DFT results

- BaSrFe2O6 [P4/mmm], neutral Sr vacancy, 40-atom cell: HSEsol total magnetic moment per cell 30 μ_B, largest local spin magnetic moment μ_spin 3.603 μ_B
- In7GaTe2Se6 [P3m1], neutral In vacancy (site 6 of 7), 48-atom cell: PBEsol+D3(BJ) (remark: doubtful) total magnetic moment per cell 0.326 μ_B, largest local spin magnetic moment μ_spin 0.019 μ_B
- SC16 gallium(III) arsenide, Mo_Ga, 1 in 16: DFT (PBEsol) total magnetic moment per cell 1.074 μ_B, largest local spin magnetic moment μ_spin 0.777 μ_B
- ZrSr6O8 [Fm-3m, No. 225], P_O (6-fold site), 6.25% P: DFT (r2SCAN) total magnetic moment per cell 0.999 μ_B, largest local spin magnetic moment μ_spin 0.330 μ_B
- ThRaN2 [P6_3/mmc, No. 194], Va_Th (q = 0), 32-atom cell: DFT (PBEsol) (remark: doubtful: the moment doesn't fit the electron count, so bands are partly filled on this k-mesh) total magnetic moment per cell 3.731 μ_B, largest local spin magnetic moment μ_spin 0.382 μ_B
- Fe5Si3 [P63/mcm], Al substituting for Fe (15-fold site), 1 in 20: DFT (r2SCAN) (remark: doubtful) total magnetic moment per cell 33.18 μ_B
- ordered BiSbS0.5Te2.5 [Cm, No. 8], Sb_Te (q = 0) (site 5 of 5), 30-atom cell: HSE06+D3(BJ) (remark: doubtful) total magnetic moment per cell 0.500 μ_B, largest local spin magnetic moment μ_spin 0.081 μ_B
- AgMgCl3 [R-3, No. 148], Va_Cl (q = 0), 40-atom cell: DFT (r2SCAN) total magnetic moment per cell 1 μ_B, largest local spin magnetic moment μ_spin 0.149 μ_B
- NpNa4O5 [I4/m, No. 87], Cl_O (6-fold site), 1 in 20: BLYP+U total magnetic moment per cell 5.001 μ_B, largest local spin magnetic moment μ_spin 1.840 μ_B
- δ-AuSn [P63/mmc], Re substituting for Sn, 1 in 16: r²SCAN+rVV10 (remark: doubtful) total magnetic moment per cell 3.153 μ_B
- LuSi2NbO8 [I-4, No. 82], Va_Si (q = 0) (site 2 of 2), 48-atom cell: EV93 total magnetic moment per cell 4.002 μ_B, largest local spin magnetic moment μ_spin 0.601 μ_B
- Sb4O5Br2 [P2_1/c, No. 14], Va_Sb (q = 0) (3-fold site), 44-atom cell: DFT-LDA total magnetic moment per cell 0.970 μ_B, largest local spin magnetic moment μ_spin 0.210 μ_B